First-principles data

GaInZnO$_{4}$ [R3m, rhombohedral], Na-on-Ga substitution (Na$_\text{Ga}$), ordered model, charge -2; PBEsol (partly with r²SCAN force constants) + T-matrix (remark: not checked against measurements; the defect's scattering is probably a little low; a charged defect's resonance can depend on the cell's size; the real, disordered material conducts heat much less well); lowest resonant phonon-scattering frequency, sharp or broad, from the scattering phase shifts 2.1 THz